Computed values

r2SCAN molecular dynamics gives one impact of a neutral 50 eV Ar atom on clean Si(100)-p(2×2) (buckled dimers) + 13.5 F/nm² (impact at θi = 30°, aimed 1.53 Å off F lying 1.0 Å above the top and 1.74 Å off F lying 0.9 Å above the top, slab held at 0 K, depths counted downward from the highest host atom, negative above it) (remark: one trajectory, not a mean) a distance of the incident particle from the nearest target atom 0.8 fs into the simulation of 3.24 Å, a distance of the incident particle from the nearest target atom 5 fs into the simulation of 2.68 Å, a distance of the incident particle from the nearest target atom 9.2 fs into the simulation of 2.19 Å, a distance of the incident particle from the nearest target atom 13.5 fs into the simulation of 1.83 Å, a distance of the incident particle from the nearest target atom 17.9 fs into the simulation of 1.77 Å and a distance of the incident particle from the nearest target atom 22.3 fs into the simulation of 2.02 Å.

r2SCAN molecular dynamics gives one impact of a neutral 25 eV H atom on bare TiN(100) (incident along the normal, on a line that passes 1.08 Å from N at the top and 1.12 Å from Ti 0.2 Å below the top, slab at 0 K, depths below the host's highest atom, negative above it) (remark: one trajectory, not a mean; leaves out the loss to the electrons, which may be larger) a distance of the incident particle from the nearest target atom 0.1 fs into the simulation of 2.83 Å, a distance of the incident particle from the nearest target atom 1 fs into the simulation of 2.26 Å, a distance of the incident particle from the nearest target atom 1.9 fs into the simulation of 1.74 Å, a distance of the incident particle from the nearest target atom 2.8 fs into the simulation of 1.32 Å, a distance of the incident particle from the nearest target atom 3.8 fs into the simulation of 1.10 Å and a distance of the incident particle from the nearest target atom 4.8 fs into the simulation of 1.10 Å.